First-principles data

Formula & Symmetry & Method & Bulk modulus [GPa] \\
\hline
Zr2Fe3Al & P63/mmc & r²SCAN & 129 \\
AuIn$_{31}$P$_{31}$I & R3m & r2SCAN+rVV10 & 69 \\
KCu3O4 & P4/mmm & r²SCAN & 61 \\
MoTe$_{2}$O$_{7}$ & Pmn2$_{1}$ & r2SCAN+rVV10 & 31 \\
CdV$_{2}$F$_{12}$ & P2$_{1}$ & r2SCAN+U+rVV10 & 22 \\
Al$_{3}$SbTe$_{6}$ & P$\bar{3}$1c & r2SCAN+rVV10 & 11 \\
Ni2Au3Zn2Ga & P4/mmm & r²SCAN & 156 \\
ScHfZn$_{4}$ & F$\bar{4}$3m & r²SCAN & 105 \\
TiV$_{2}$Tc$_{2}$ & P4/mmm & r²SCAN & 231 \\
Cs$_{2}$MgTe$_{2}$ & Ibam & r2SCAN+rVV10 & 17 \\
Co1 Cr1 Mg1 O4 & Imma, #74 & r²SCAN & 200 \\
KTlLa$_{4}$O$_{4}$Te$_{3}$ & P4/mmm & r²SCAN & 42 \\
GeV$_{2}$O$_{6}$ & P4$_{2}$/mnm & r2SCAN+U & 262 \\
HfTe$_{4}$ & P2$_{1}$/m & r2SCAN+rVV10 & 24 \\
ThZrAs$_{2}$ & R$\bar{3}$m & r²SCAN & 113 \\
Co$_{2}$GaB$_{2}$ & Immm & r²SCAN & 195 \\
AgCdAsS$_{3}$ & P4$_{3}$22 & r²SCAN & 44 \\
W2Co & P42/mnm & r²SCAN & 283 \\
Cu5Si2S7 & Cc & r²SCAN & 87 \\
Zr3TlC2 & P63/mmc & r²SCAN & 145 \\
rhenium triboride & R$\bar{3}$m & r²SCAN & 288 \\
TbCoSi3 & I4mm & r²SCAN & 133 \\
Pb$_{3}$Sb$_{3}$O$_{11}$ & Pn$\bar{3}$ & r²SCAN & 126 \\
RaPdSi & P2$_{1}$/c & r²SCAN & 46 \\